First-principles data

compound; space group; system; experiment; theory; result
SmPtGeBr7; C2/m; -; -; r2SCAN+rVV10; "crystallographic density Dx 5.68 g/cc; ΔE vs. competing phases 46 meV atom⁻¹"
Mn2Au3Si; No. 4; -; -; DFT (r2SCAN); "crystallographic density Dx 13.03 g/cc; ΔE vs. competing phases 69 meV atom⁻¹; cohesive energy per atom 3.78 eV per atom; D(EF) 0.34 per eV per atom"
CsTiO2; No. 122; -; -; r2SCAN+U; "crystallographic density Dx 4.62 g/cc; ΔE vs. competing phases 99 meV atom⁻¹"
Co3Sn3As4; No. 5; -; -; r2SCAN+rVV10; "crystallographic density Dx 7.81 g/cc; ΔE vs. competing phases 81 meV atom⁻¹; cohesive energy per atom 3.86 eV per atom; D(EF) 0.28 per eV per atom"
Li2BiO2(IO3); No. 58; -; -; r2SCAN+rVV10; "crystallographic density Dx 5.86 g/cc; ΔE vs. competing phases 102 meV atom⁻¹; cohesive energy per atom 3.68 eV per atom"
LaCuSi; Pmma; no spin; -; DFT (r2SCAN); "crystallographic density Dx 5.93 g/cc; cohesive energy per atom 4.69 eV per atom; D(EF) 0.531 per eV per atom"
CoO2H; No. 60; nonmagnetic calculation; CoO2H (R-3m): density = 4.72 g/cm³; r2SCAN+rVV10; "crystallographic density Dx 5.68 g/cc; cohesive energy per atom 4.54 eV per atom"
Rh32Be15Si17; No. 229; -; -; DFT (r2SCAN); "crystallographic density Dx 8.73 g/cc; ΔE vs. competing phases 34 meV atom⁻¹; cohesive energy per atom 5.67 eV per atom; D(EF) 0.32 per eV per atom"
Na2Mg3Pb2; No. 12; -; -; DFT (r2SCAN); "crystallographic density Dx 4.70 g/cc; ΔE vs. competing phases 38 meV atom⁻¹; cohesive energy per atom 2.04 eV per atom; D(EF) 0.19 per eV per atom"
ScIn3S6; No. 25; -; -; r2SCAN+rVV10; "crystallographic density Dx 4.14 g/cc; ΔE vs. competing phases 10 meV atom⁻¹; cohesive energy per atom 4.18 eV per atom"
ZnInGeN3; No. 156; -; -; DFT (r2SCAN); "crystallographic density Dx 6.20 g/cc; ΔE vs. competing phases 262 meV atom⁻¹; cohesive energy per atom 3.68 eV per atom; D(EF) 0.06 per eV per atom"
Cr2UO6; No. 162; -; Cr2UO6 (phase not stated): density = 7.31 g/cm³ (calculated from X-ray cell, powder X-ray diffraction); DFT (r2SCAN); "crystallographic density Dx 7.29 g/cc; ΔE vs. competing phases -18 meV atom⁻¹; cohesive energy per atom 6.09 eV per atom"